DFT results

Si(001)-2×1 with adsorbed H on all spectator sites, band of the Ge-Cl stretch of Cl bonded to Ge (one mode per cell) at the reacting site after the step SiH3Cl(g) → SiH3* + Cl* (at the two atoms of one dimer (bare Ge and bare Ge)), 2.4 nm² cell by PBEsol (remark: not checked against measurements; the product may have lower forms) -> infrared intensity per cell for polarization perpendicular to the surface 12 km/mol
the gas-phase reaction SiMe3(NHSiMe3) + NH3 → SiMe2(NH2)(NHSiMe3) + CH4 by ωB97M(2)//PBE0-D3(BJ) (remark: not checked against measurements; the barrier from the reactants' complex may be much higher) -> enthalpy of activation at 298 K (one step, relative to separated reactants) 207.8 kJ mol⁻¹
CH₃N(C)CH on the (0001) surface of ruthenium by RPBE//rev-vdW-DF2 (remark: the same calculation in rev-vdW-DF2 missed its lab check) -> formation energy relative to CH₄(g), NH₃(g) and H₂(g) 4.61 eV
Al₃V in I4/mmm, antisite vanadium on the Al sublattice, the 4d Al site, D022 structure by PBEsol + dilute-defect thermodynamics (remark: not checked against measurements; it's magnetic in only some functionals) -> low-temperature effective formation energy at exact stoichiometry 1.60 eV